Calculated properties

[RPBE on r2SCAN geometries] vanadium nitride (VN) (P6̄m2), Sn dissolved, rich limits from the elemental reference phases or the onset of spontaneous vacancy formation, neglecting secondary compound phases (remark: the same calculation in r2SCAN missed its lab check; this route is in doubt): equilibrium Ea for V-vacancy-assisted diffusion from the ground-state site, V-rich = 5.95 eV, activation energy for N-vacancy-mediated diffusion at equilibrium under V-rich conditions, referenced to the most stable site = 6.87 eV, activation energy for V-vacancy-mediated diffusion at equilibrium under N-rich conditions, referenced to the most stable site = 4.00 eV, equilibrium Ea for N-vacancy-assisted diffusion from the ground-state site, N-rich = 12.71 eV